Simulation summary

With ωB97X-D3(BJ), we obtain for gaseous Nb(O)Me2⁺ (singlet, cation of: dimethyloxoniobium) a Nb-O distance of 1.651 Å, a Nb-C distance (center to ligand) of 2.087 Å, a C-Nb-C angle of 107 degrees and a C-Nb-O angle of 102 degrees.